Calculated properties

formula  symmetry  case  functional  remark  work function Φ [eV]
Mn-Co-Ni compound MnCo₄Ni₄  -  (100) thin film, thickness: approx. 11 Å, indexing: ordered cell, substitution: Fe for outermost Ni  PBEsol  -  4.20
TaNb2Mo3  P4/mmm  (110) surface, 4.5 Å film  LDA  -  4.33
NbWB (niobium tungsten boride)  Cmcm  (100) surface, 9.7 Å thick film  r²SCAN  -  4.18
Ti-Pd-Cu-Zn compound Ti₂PdCu₂Zn₂  R3̄m  (101̄1) surface, 10.8 Å thick film  PBEsol  -  3.38
Pd-In compound Pd₃In  P6₃/mmc  (0001) surface, 20.4 Å thick film  r²SCAN  -  4.84
Ba-Au-Ag compound Ba₃AuAg₃  C2/m  (001) surface, 15.9 Å thick film  optB88-vdW  -  2.71
SrPdAs (strontium palladium arsenide)  P6₃/mmc  (112̄0) surface, 4.2 Å thick film  PBEsol  -  3.85
La2PdAs  Cmcm  (001) surface, 4.4 Å film  r²SCAN  -  2.77
V-W-Cr compound V₃W₆Cr₂  -  (110) thin film, ca. 8 Å thick, in the ordered crystal's own setting  vdW-DF3-opt2  -  4.80
Sc-Zr-Rh compound ScZr₅Rh₆  Cmmm  (010) surface, 20.7 Å thick film  PBEsol  -  3.97
PtAu4  I4/m  (101) surface, 10.3 Å film  BEEF-vdW  -  5.38
Ni2Au3CuSn6  P-31m  (11-20) surface, 3.6 Å film  r²SCAN  -  4.62
Hf-Ta-Nb compound HfTaNb  I4mm  (100) surface, 5.0 Å thick film  r²SCAN  -  3.53
Ti-Mo-Al compound TiMo₂Al₂  P4/mbm  (100) surface, 6.7 Å thick film  PBEsol  -  4.32
MnN (manganese mononitride)  I4/m  (100) surface, 11.1 Å thick film  r²SCAN  doubtful  4.13
Y2Rh3Si  P63/mmc  (10-10) surface, 4.7 Å film  r²SCAN+SOC  -  3.26